Crystal	System	Theory	Remark	Result
clean (111) surface of copper	reaction Hf(NEtMe)4 → C12H31HfN4* + H* (by C-H scission; Hf(NEtMe)4 = tetrakis(ethylmethylamido)hafnium), 1.48 nm² surface unit cell, gas-phase pressure of 10 Pa	transition-state theory on optB88-vdW//r2SCAN+rVV10	r2SCAN+rVV10 missed its lab check on sticking probabilities; assumes that the H is carried off; with estimated vibrations	log10 of the net turnover frequency in s⁻¹ at 150 °C, neglecting competing reactions 4.1; log10 of the net turnover frequency in s⁻¹ at 250 °C, neglecting competing reactions 4.0; log10 of the net turnover frequency in s⁻¹ at 350 °C, neglecting competing reactions 3.7; log10 of the net turnover frequency in s⁻¹ at 450 °C, neglecting competing reactions 2.8
clean (0001) surface of ruthenium	reaction Ru(EtCp)2 → C14H17Ru* + H* (by C-H scission; Ru(EtCp)2 = bis(ethylcyclopentadienyl)ruthenium) at a full inhibitor layer of isopropanol (bound by iPrOH → C3H7O* + ½ H2; 3.8 per nm²), less one molecule per cell,, 1.57 nm² surface unit cell, gas-phase pressure of 10 Pa	transition-state theory on rev-vdW-DF2//r2SCAN+rVV10	not checked against measurements; a lower path may exist; assumes that the H is carried off; the inhibitors move aside, over an unknown barrier; the top may be a constrained point on the way into the layer; with estimated vibrations	log10 of the net turnover frequency in s⁻¹ at 150 °C, neglecting competing reactions -9.3; log10 of the net turnover frequency in s⁻¹ at 250 °C, neglecting competing reactions -7.9; log10 of the net turnover frequency in s⁻¹ at 350 °C, neglecting competing reactions -6.8
amorphous SiO₂ with 4.1 Si-CH₃ groups/nm²	reaction SiMe3(NMe2) → SiMe3* + NMe2* (opening one of the surface's Si-O bonds; SiMe3(NMe2) = (dimethylamino)trimethylsilane), 1.45 nm² surface unit cell, gas-phase pressure of 10 Pa	transition-state theory on optB88-vdW//r2SCAN+rVV10	r2SCAN+rVV10 missed its lab check on sticking probabilities; a higher saddle may lie on the way; an unconfirmed saddle; may include the release of crowding strain; one patch of a glass that a learned potential made; the product can fall back, so it assumes a further step that takes 1 s; the slab may have a lower form; with estimated vibrations	log10 of the net turnover frequency in s⁻¹ at 150 °C, neglecting competing reactions -23.9; log10 of the net turnover frequency in s⁻¹ at 250 °C, neglecting competing reactions -22.2; log10 of the net turnover frequency in s⁻¹ at 350 °C, neglecting competing reactions -21.1; log10 of the net turnover frequency in s⁻¹ at 450 °C, neglecting competing reactions -20.2
clean (100) surface of TiN	reaction MoCp2H2 → MoH2(C5H5)* + C5H5* (MoCp2H2 = bis(cyclopentadienyl)dihydridomolybdenum) at a full inhibitor layer of butanethiol (bound by BuSH → C4H9S* + ½ H2; 5.6 per nm²), 1.78 nm² surface unit cell, gas-phase pressure of 10 Pa	transition-state theory on optB88-vdW//r2SCAN+rVV10	not checked against measurements; from a constrained structure, not a true saddle; the final products' energy is unknown; the inhibitors move aside, over an unknown barrier; the reference layer relaxed to a lower form; with estimated vibrations	log10 of the net turnover frequency in s⁻¹ at 150 °C, neglecting competing reactions -89.9; log10 of the net turnover frequency in s⁻¹ at 250 °C, neglecting competing reactions -72.9; log10 of the net turnover frequency in s⁻¹ at 350 °C, neglecting competing reactions -61.3
OH-terminated amorphous Al₂O₃ (7.2 groups/nm²) bearing Ru(dmbd)(CO)₂* formed from Ru(dmbd)(CO)₃ by CO elimination	reaction Ru(dmbd)(CO)2* + H2 → Ru(dmbd)(CO)2(H2) (which leaves the surface), 1.11 nm² surface unit cell, gas-phase pressure of 10 Pa	transition-state theory on r2SCAN+rVV10	not checked against measurements; one patch of a glass that a learned potential made; the slab has a lower form	log10 of the net turnover frequency in s⁻¹ at 150 °C, neglecting competing reactions -4.2; log10 of the net turnover frequency in s⁻¹ at 250 °C, neglecting competing reactions -2.6; log10 of the net turnover frequency in s⁻¹ at 350 °C, neglecting competing reactions -1.5; log10 of the net turnover frequency in s⁻¹ at 450 °C, neglecting competing reactions -0.7
a-HfO₂ with a surface OH coverage of 6.7 per nm²	reaction [CH3O3S]* + HfCl4 → Cl* + [CH3O3S]HfCl3* at a full inhibitor layer of methanesulfonic acid (bound by MeSO3H + OH* → CH3SO3* + H2O; 4.2 per nm²), less one molecule per cell,, 1.19 nm² surface unit cell, gas-phase pressure of 10 Pa	transition-state theory on optB88-vdW//r2SCAN+rVV10	not checked against measurements; one patch of a glass that a learned potential made; other bonds change too; the product can fall back, so it assumes a further step that takes 1 s; the reference layer relaxed to a lower form; with estimated vibrations	log10 of the net turnover frequency in s⁻¹ at 150 °C, neglecting competing reactions -5.6; log10 of the net turnover frequency in s⁻¹ at 250 °C, neglecting competing reactions -6.5; log10 of the net turnover frequency in s⁻¹ at 350 °C, neglecting competing reactions -7.6
amorphous Si₃N₄ surface with 4.3 NH₂ nm⁻² and 4.3 NH nm⁻²	reaction N-H* + HfCp2Cl2 → N-Hf(C5H5)2Cl* + HCl (HfCp2Cl2 = dichlorobis(cyclopentadienyl)hafnium) at a full inhibitor layer of acetylacetone (enol) (bound by Hacac + NH2* → C5H7O2* + NH3; 3.4 per nm²), 1.16 nm² surface unit cell, gas-phase pressure of 10 Pa	transition-state theory on optB88-vdW//r2SCAN+rVV10	not checked against measurements; from a constrained structure, not a true saddle; its edge-sharing tetrahedra may be unusually reactive; one patch of a glass that a learned potential made; the final products' energy is unknown; the slab has a lower form; with estimated vibrations	log10 of the net turnover frequency in s⁻¹ at 150 °C, neglecting competing reactions -98.8; log10 of the net turnover frequency in s⁻¹ at 250 °C, neglecting competing reactions -80.4; log10 of the net turnover frequency in s⁻¹ at 350 °C, neglecting competing reactions -67.8
clean (110) surface of tungsten	reaction MoOF4 → MoF4* + O*, 1.13 nm² surface unit cell, gas-phase pressure of 10 Pa	transition-state theory on r2SCAN+rVV10	this method missed its lab check on sticking probabilities; a higher saddle may lie on the way; a structure isn't fully relaxed; the adsorbed molecule has a nearly broken bond	log10 of the net turnover frequency in s⁻¹ at 150 °C, neglecting competing reactions 4.3; log10 of the net turnover frequency in s⁻¹ at 250 °C, neglecting competing reactions 4.2; log10 of the net turnover frequency in s⁻¹ at 350 °C, neglecting competing reactions 4.2; log10 of the net turnover frequency in s⁻¹ at 450 °C, neglecting competing reactions 4.2
bare Mo(110)	reaction [CH3O3S]* + MoCl5 → Cl* + [CH3O3S]MoCl4* at a full inhibitor layer of methanesulfonic acid (bound by MeSO3H → CH3SO3* + ½ H2; 5.9 per nm²), 1.54 nm² cell, gas at 10 Pa	transition-state theory on optB88-vdW//r2SCAN+rVV10	not checked against measurements; each molecule is taken to wait as the bound ion; from a constrained structure, not a true saddle; includes a rearrangement of the surface; the adsorbed precursor is ionized, so this holds only at about one per cell; the product can fall back, so it assumes a further step that takes 1 s; the top may be a constrained point on the way into the layer; with estimated vibrations	log10 of the net turnover frequency in s⁻¹ at 250 °C, neglecting competing reactions -13.8; log10 of the net turnover frequency in s⁻¹ at 400 °C, neglecting competing reactions -13.9; log10 of the net turnover frequency in s⁻¹ at 550 °C, neglecting competing reactions -13.9
Si(110), with one H on each top Si atom	reaction Si-H* + SiH3Cl → Si-SiH3* + HCl, 1.25 nm² cell, gas at 10 Pa	transition-state theory on rev-vdW-DF2//r2SCAN+rVV10	this method missed its lab check on sticking probabilities; with estimated vibrations	log10 of the net turnover frequency in s⁻¹ at 150 °C, neglecting competing reactions -22.6; log10 of the net turnover frequency in s⁻¹ at 250 °C, neglecting competing reactions -18.1; log10 of the net turnover frequency in s⁻¹ at 350 °C, neglecting competing reactions -15.1; log10 of the net turnover frequency in s⁻¹ at 450 °C, neglecting competing reactions -12.8
a-Ta₂O₅ with a surface OH coverage of 4.7 per nm²	reaction [C5H13O2Si]* + Ru(tmm)(CO)3 → [C5H13O2Si]Ru(tmm)(CO)2* + CO (Ru(tmm)(CO)3 = tricarbonyl(trimethylenemethane)ruthenium) at a full inhibitor layer of trimethoxy(propyl)silane (bound by Si(nPr)(OMe)3 + H* → SiC5H13O2* + CH4O; 1.6 per nm²), 1.27 nm² surface unit cell, gas-phase pressure of 10 Pa	transition-state theory on rev-vdW-DF2//r2SCAN+rVV10	not checked against measurements; an unconfirmed saddle; one patch of a glass that a learned potential made; the slab has a lower form; with estimated vibrations	log10 of the net turnover frequency in s⁻¹ at 150 °C, neglecting competing reactions -16.5; log10 of the net turnover frequency in s⁻¹ at 250 °C, neglecting competing reactions -13.5; log10 of the net turnover frequency in s⁻¹ at 350 °C, neglecting competing reactions -11.3
AlN(0001), with NH2 on three in four of the top Al atoms and NH3 on the rest	reaction Mo(C6H6)2 → Mo(C6H6)* + C6H6, 1.00 nm² cell, gas at 10 Pa	transition-state theory on optB88-vdW//r2SCAN+rVV10	r2SCAN+rVV10 missed its lab check on sticking probabilities; a lower path may exist; a structure isn't fully relaxed; an upper limit; from a constrained structure, not a true saddle; the polar slab has an unscreened field; with estimated vibrations	log10 of the net turnover frequency in s⁻¹ at 150 °C, neglecting competing reactions -14.5; log10 of the net turnover frequency in s⁻¹ at 250 °C, neglecting competing reactions -11.8; log10 of the net turnover frequency in s⁻¹ at 350 °C, neglecting competing reactions -9.9; log10 of the net turnover frequency in s⁻¹ at 450 °C, neglecting competing reactions -8.5
amorphous TiO2 with 4.1 OH per nm²	reaction EtOH → OEt* + H* (by O-H scission; EtOH = ethanol), 1.46 nm² cell, gas at 10 Pa	transition-state theory on r2SCAN+rVV10	this method missed its lab check on sticking probabilities; one patch of a glass that a learned potential made; the product can fall back, so it assumes a further step that takes 1 s; the saddle may be that of another motion; with estimated vibrations	log10 of the net turnover frequency in s⁻¹ at 150 °C, neglecting competing reactions -6.2; log10 of the net turnover frequency in s⁻¹ at 250 °C, neglecting competing reactions -7.0; log10 of the net turnover frequency in s⁻¹ at 350 °C, neglecting competing reactions -7.9; log10 of the net turnover frequency in s⁻¹ at 450 °C, neglecting competing reactions -8.6
Si₀.₅Ge₀.₅(100)-(2×1) with the dangling bond of each dimer atom saturated by one H	reaction Ge-H* + Ge2H6 → Ge-GeH2(GeH3)* + H2, 1.22 nm² surface unit cell, gas-phase pressure of 10 Pa	transition-state theory on r2SCAN+rVV10	this method missed its lab check on sticking probabilities; a lower path may exist; one random arrangement of the alloy	log10 of the net turnover frequency in s⁻¹ at 150 °C, neglecting competing reactions -19.2; log10 of the net turnover frequency in s⁻¹ at 250 °C, neglecting competing reactions -15.4; log10 of the net turnover frequency in s⁻¹ at 350 °C, neglecting competing reactions -12.8; log10 of the net turnover frequency in s⁻¹ at 450 °C, neglecting competing reactions -10.9